Computed values

According to DD-r2SCANH, trigonal CdBe2BaB2O6F2 [P-3] (lattice parameters set to BaBe2ZnB2O6F2 values) has a theoretical direct gap E_g,dir of 8.765 eV.

At the vdW-DF3-opt1 level, AgNaZnSiTe4 [I-4] shows a theoretical direct gap E_g,dir of 0.420 eV.

At the optB88-vdW level, rhombohedral RbCsBr2I4 [R-3m] shows a theoretical direct gap E_g,dir of 1.788 eV.

At the HSE level, orthorhombic PbCaSr [Pnma] (strained +2.4% in shear between [010] and [001]) shows a theoretical direct gap E_g,dir of 0.663 eV.